Simulation summary

At the hybrid DFT (HSE06) level, LiMo2NS3 (Pm, #6) shows a calculated min. direct gap of 2.06 eV.

At the r²SCANh level, hollandite TiO2 (I4/m, #87) shows a calculated min. direct gap of 3.97 eV, a D_calc of 3.48 g/cc and an energy relative to competing phases of 68 meV atom⁻¹. When it is measured, the density is 3.46 g/cm³ (hollandite TiO2(H)). When TiO2 (anatase, I41/amd) is measured, the smallest direct gap is 3.5 eV.

At the hybrid DFT (HSE06) level, CsBaCl3 (Imma) shows a calculated min. direct gap of 6.45 eV.

According to hybrid DFT (HSE06), K4TeO5 (I4, #79) has a calculated min. direct gap of 3.64 eV.

At the hybrid DFT (HSE06) level, lithium sulfide (Li2S) (P-62m, #189) shows a calculated min. direct gap of 4.58 eV.

At the r²SCANh level, wolframite InTaO4 (P2/c, #13) shows a calculated min. direct gap of 5.37 eV, a calculated Eg (with SOC) of 5.17 eV, a D_calc of 8.30 g/cc and an energy relative to competing phases of -64 meV atom⁻¹.

According to hybrid DFT (HSE06), rubidium copper titanium sulfide (Rb2Cu2TiS4) (P4_2/mcm, #132) has a calculated min. direct gap of 3.00 eV.

According to r²SCAN+rVV10, the Mg-Bi compound Mg3Bi2 (Pn-3m, #224) (NM calculation) has a calculated min. direct gap of 0.21 eV.